Computed values

monoclinic Ti4C3 (space group C2/m, #12), neutral interstitial C (C_i), +3% biaxial strain in the (10-10) plane, 28-atom supercell
functional: DFT-PBEsol
mean density of states in a window of roughly ±0.4 eV centred on E_F: 0.508 states/eV per atom

Ge2SSe, sheet
functional: HSEsol
calculated max. energy gap near E_F: 1.993 eV
calculated energy gap between occupied and unoccupied states: 1.993 eV

orthorhombic ZrHf3O8 (space group Pmm2, #25), substitutional N impurity at the O site (N_O) (site 3 of 6), with 12.5% nitrogen
functional: DFT-HSE06
calculated energy gap between occupied and unoccupied states: 0.000 eV

CuAu-ordered Ga2PAs, neutral As-on-Ga antisite defect (As_Ga), vs. pure elements, 32 atoms/cell
functional: PW91
remark: doubtful: it includes the strain energy of another functional's geometry
defect formation enthalpy ΔH_f: 2.46 eV